[r²SCAN+rVV10] PtO2F2 (P-1): theoretical bandgap = 1.43 eV